Simulation summary

| crystal | symmetry | method | result |
|---|---|---|---|
| Pd12CuAl3 | P4/mmm | DFT-r2SCAN | Fermi-level DOS projected onto Pd 4d orbitals (per eV per Pd atom) 0.86; Fermi-level DOS projected onto Cu 3d orbitals (per eV per Cu atom) 0.33; Fermi-level DOS projected onto Al 3p orbitals (per eV per Al atom) 0.15 |
| TiNbAl | P6_3/mmc, hexagonal | DFT-r2SCAN | Fermi-level DOS projected onto Ti 3d orbitals (per eV per Ti atom) 0.47; Fermi-level DOS projected onto Nb 4d orbitals (per eV per Nb atom) 0.54; Fermi-level DOS projected onto Al 3p orbitals (per eV per Al atom) 0.077 |
| Ni3Cu | Pmm2 | DFT-r2SCAN | Fermi-level DOS projected onto Ni 3d orbitals (per eV per Ni atom) 1.01; Fermi-level DOS projected onto Cu 3d orbitals (per eV per Cu atom) 0.17 |
| Y8GaSn2 | C2/m, monoclinic | DFT-r2SCAN | Fermi-level DOS projected onto Y 4d orbitals (per eV per Y atom) 0.94; Fermi-level DOS projected onto Ga 4s orbitals (per eV per Ga atom) 0.017; Fermi-level DOS projected onto Ga 4p orbitals (per eV per Ga atom) 0.52; Fermi-level DOS projected onto Sn 5s orbitals (per eV per Sn atom) 0.018; Fermi-level DOS projected onto Sn 5p orbitals (per eV per Sn atom) 0.14 |
| Pd2CuAg | R3m, rhombohedral | DFT-r2SCAN | Fermi-level DOS projected onto Pd 4d orbitals (per eV per Pd atom) 0.67; Fermi-level DOS projected onto Cu 3d orbitals (per eV per Cu atom) 0.13; Fermi-level DOS projected onto Ag 4d orbitals (per eV per Ag atom) 0.032 |
| Pd2Pt4Sb | P1, triclinic | DFT-r2SCAN | Fermi-level DOS projected onto Pd 4d orbitals (per eV per Pd atom) 0.66; Fermi-level DOS projected onto Pt 5d orbitals (per eV per Pt atom) 0.89; Fermi-level DOS projected onto Sb 5s orbitals (per eV per Sb atom) 0.13; Fermi-level DOS projected onto Sb 5p orbitals (per eV per Sb atom) 0.24 |
| ZnAl3 | Pm-3m, cubic | DFT-r2SCAN | Fermi-level DOS projected onto Zn 3d orbitals (per eV per Zn atom) 0.019; Fermi-level DOS projected onto Al 3p orbitals (per eV per Al atom) 0.25 |
| BaMgZn2Al | I-4m2, tetragonal | DFT-r2SCAN | Fermi-level DOS projected onto Ba 5d orbitals (per eV per Ba atom) 0.83; Fermi-level DOS projected onto Zn 3d orbitals (per eV per Zn atom) 0.007; Fermi-level DOS projected onto Al 3p orbitals (per eV per Al atom) 0.55 |
| Rh3Pt4 | Immm, orthorhombic | DFT-r2SCAN | Fermi-level DOS projected onto Rh 4d orbitals (per eV per Rh atom) 1.87; Fermi-level DOS projected onto Pt 5d orbitals (per eV per Pt atom) 1.19 |
| Sr2ZnBi2 | Ibam, orthorhombic | r2SCAN+rVV10 | Fermi-level DOS projected onto Sr 4d orbitals (per eV per Sr atom) 0.017; Fermi-level DOS projected onto Zn 3d orbitals (per eV per Zn atom) 0.001; Fermi-level DOS projected onto Bi 6s orbitals (per eV per Bi atom) 0.00; Fermi-level DOS projected onto Bi 6p orbitals (per eV per Bi atom) 0.043 |
| Sr3Ni2As4 | C2/m, monoclinic | DFT-r2SCAN | Fermi-level DOS projected onto Sr 4d orbitals (per eV per Sr atom) 0.19; Fermi-level DOS projected onto Ni 3d orbitals (per eV per Ni atom) 0.75; Fermi-level DOS projected onto As 4s orbitals (per eV per As atom) 0.018; Fermi-level DOS projected onto As 4p orbitals (per eV per As atom) 0.38 |
| Y5In3 | P6_3/mcm, hexagonal | DFT-r2SCAN | Fermi-level DOS projected onto Y 4d orbitals (per eV per Y atom) 1.26; Fermi-level DOS projected onto In 5s orbitals (per eV per In atom) 0.023; Fermi-level DOS projected onto In 5p orbitals (per eV per In atom) 0.90 |
| Ba2MgPd4Bi3 | P-4m2, tetragonal | r2SCAN+rVV10 | Fermi-level DOS projected onto Ba 5d orbitals (per eV per Ba atom) 0.53; Fermi-level DOS projected onto Pd 4d orbitals (per eV per Pd atom) 0.31; Fermi-level DOS projected onto Bi 6s orbitals (per eV per Bi atom) 0.035; Fermi-level DOS projected onto Bi 6p orbitals (per eV per Bi atom) 0.61 |
| L21 DyCu2In | - | DFT-r2SCAN | Fermi-level DOS projected onto Dy 5d orbitals (per eV per Dy atom) 0.64; Fermi-level DOS projected onto Cu 3d orbitals (per eV per Cu atom) 0.085; Fermi-level DOS projected onto In 5s orbitals (per eV per In atom) 0.015; Fermi-level DOS projected onto In 5p orbitals (per eV per In atom) 0.32 |
| Nb3Ga2C | P4_132, cubic | DFT-r2SCAN | Fermi-level DOS projected onto Nb 4d orbitals (per eV per Nb atom) 0.43; Fermi-level DOS projected onto Ga 4s orbitals (per eV per Ga atom) 0.012; Fermi-level DOS projected onto Ga 4p orbitals (per eV per Ga atom) 0.074; Fermi-level DOS projected onto C 2p orbitals (per eV per C atom) 0.060 |
| CaPt4In6 | P-6m2, hexagonal | DFT-r2SCAN | Fermi-level DOS projected onto Ca 3d orbitals (per eV per Ca atom) 0.30; Fermi-level DOS projected onto Pt 5d orbitals (per eV per Pt atom) 0.27; Fermi-level DOS projected onto In 5s orbitals (per eV per In atom) 0.098; Fermi-level DOS projected onto In 5p orbitals (per eV per In atom) 0.34 |
| LiNpTiS4 | Imma, orthorhombic | DFT-r2SCAN | Fermi-level DOS projected onto Np 6d orbitals (per eV per Np atom) 0.056; Fermi-level DOS projected onto Np 5f orbitals (per eV per Np atom) 0.86; Fermi-level DOS projected onto Ti 3d orbitals (per eV per Ti atom) 0.60; Fermi-level DOS projected onto S 3p orbitals (per eV per S atom) 0.060 |
| MgTlP | R-3m, rhombohedral | r2SCAN+rVV10 | Fermi-level DOS projected onto Tl 6s orbitals (per eV per Tl atom) 0.017; Fermi-level DOS projected onto Tl 6p orbitals (per eV per Tl atom) 0.077; Fermi-level DOS projected onto P 3p orbitals (per eV per P atom) 0.044 |
| Ti2Pd2GaAl | P-6m2, hexagonal | DFT-r2SCAN | Fermi-level DOS projected onto Ti 3d orbitals (per eV per Ti atom) 0.94; Fermi-level DOS projected onto Pd 4d orbitals (per eV per Pd atom) 0.19; Fermi-level DOS projected onto Ga 4s orbitals (per eV per Ga atom) 0.027; Fermi-level DOS projected onto Ga 4p orbitals (per eV per Ga atom) 0.26; Fermi-level DOS projected onto Al 3p orbitals (per eV per Al atom) 0.31 |
| LaPt2GaAl | I-4m2, tetragonal | DFT-r2SCAN | Fermi-level DOS projected onto La 5d orbitals (per eV per La atom) 0.79; Fermi-level DOS projected onto La 4f orbitals (per eV per La atom) 0.13; Fermi-level DOS projected onto Pt 5d orbitals (per eV per Pt atom) 0.28; Fermi-level DOS projected onto Ga 4s orbitals (per eV per Ga atom) 0.059; Fermi-level DOS projected onto Ga 4p orbitals (per eV per Ga atom) 0.58; Fermi-level DOS projected onto Al 3p orbitals (per eV per Al atom) 0.54 |
| CaCu2AgAl2 | Cmmm, orthorhombic | DFT-r2SCAN | Fermi-level DOS projected onto Ca 3d orbitals (per eV per Ca atom) 0.31; Fermi-level DOS projected onto Cu 3d orbitals (per eV per Cu atom) 0.069; Fermi-level DOS projected onto Ag 4d orbitals (per eV per Ag atom) 0.041; Fermi-level DOS projected onto Al 3p orbitals (per eV per Al atom) 0.32 |
| Hf3Cu2 | I4/mmm | DFT-r2SCAN | Fermi-level DOS projected onto Hf 5d orbitals (per eV per Hf atom) 0.77; Fermi-level DOS projected onto Cu 3d orbitals (per eV per Cu atom) 0.058 |
| GdPaMn4Si4 | P4/mmm | DFT-r2SCAN | Fermi-level DOS projected onto Gd 5d orbitals (per eV per Gd atom) 0.37; Fermi-level DOS projected onto Gd 4f orbitals (per eV per Gd atom) 0.017; Fermi-level DOS projected onto Pa 6d orbitals (per eV per Pa atom) 0.45; Fermi-level DOS projected onto Pa 5f orbitals (per eV per Pa atom) 1.53; Fermi-level DOS projected onto Mn 3d orbitals (per eV per Mn atom) 0.55; Fermi-level DOS projected onto Si 3p orbitals (per eV per Si atom) 0.11 |
| La2YZrAs4 | P2/m, monoclinic | r2SCAN+rVV10 | Fermi-level DOS projected onto La 5d orbitals (per eV per La atom) 0.29; Fermi-level DOS projected onto La 4f orbitals (per eV per La atom) 0.066; Fermi-level DOS projected onto Y 4d orbitals (per eV per Y atom) 0.22; Fermi-level DOS projected onto Zr 4d orbitals (per eV per Zr atom) 0.62; Fermi-level DOS projected onto As 4s orbitals (per eV per As atom) 0.002; Fermi-level DOS projected onto As 4p orbitals (per eV per As atom) 0.081 |
| La2Ni4Zn5 | Fmmm, orthorhombic | DFT-r2SCAN | Fermi-level DOS projected onto La 5d orbitals (per eV per La atom) 0.82; Fermi-level DOS projected onto La 4f orbitals (per eV per La atom) 0.085; Fermi-level DOS projected onto Ni 3d orbitals (per eV per Ni atom) 0.41; Fermi-level DOS projected onto Zn 3d orbitals (per eV per Zn atom) 0.012 |
| FePt | Pmma, orthorhombic | DFT-r2SCAN | Fermi-level DOS projected onto Fe 3d orbitals (per eV per Fe atom) 0.66; Fermi-level DOS projected onto Pt 5d orbitals (per eV per Pt atom) 0.17 |
| Ba3Pd2P3 | Cmcm, orthorhombic | r2SCAN+rVV10 | Fermi-level DOS projected onto Ba 5d orbitals (per eV per Ba atom) 0.13; Fermi-level DOS projected onto Pd 4d orbitals (per eV per Pd atom) 0.26; Fermi-level DOS projected onto P 3p orbitals (per eV per P atom) 0.37 |
| Y4SiTe2S | P2/m | r2SCAN+rVV10 | Fermi-level DOS projected onto Y 4d orbitals (per eV per Y atom) 0.60; Fermi-level DOS projected onto Si 3p orbitals (per eV per Si atom) 0.10; Fermi-level DOS projected onto Te 5s orbitals (per eV per Te atom) 0.004; Fermi-level DOS projected onto Te 5p orbitals (per eV per Te atom) 0.085; Fermi-level DOS projected onto S 3p orbitals (per eV per S atom) 0.048 |
| Sc5AsSe4 | Immm | DFT-r2SCAN | Fermi-level DOS projected onto Sc 3d orbitals (per eV per Sc atom) 0.95; Fermi-level DOS projected onto As 4s orbitals (per eV per As atom) 0.004; Fermi-level DOS projected onto As 4p orbitals (per eV per As atom) 0.077; Fermi-level DOS projected onto Se 4p orbitals (per eV per Se atom) 0.065 |
| VMoPd4 | P4/mmm | DFT-r2SCAN | Fermi-level DOS projected onto V 3d orbitals (per eV per V atom) 1.01; Fermi-level DOS projected onto Mo 4d orbitals (per eV per Mo atom) 1.00; Fermi-level DOS projected onto Pd 4d orbitals (per eV per Pd atom) 0.36 |
| Mn5B2P | I4/mcm | DFT-r2SCAN | Fermi-level DOS projected onto Mn 3d orbitals (per eV per Mn atom) 0.77; Fermi-level DOS projected onto B 2p orbitals (per eV per B atom) 0.094; Fermi-level DOS projected onto P 3p orbitals (per eV per P atom) 0.26 |
| Y2Cu3In5 | Ibam | DFT-r2SCAN | Fermi-level DOS projected onto Y 4d orbitals (per eV per Y atom) 0.78; Fermi-level DOS projected onto Cu 3d orbitals (per eV per Cu atom) 0.088; Fermi-level DOS projected onto In 5s orbitals (per eV per In atom) 0.042; Fermi-level DOS projected onto In 5p orbitals (per eV per In atom) 0.28 |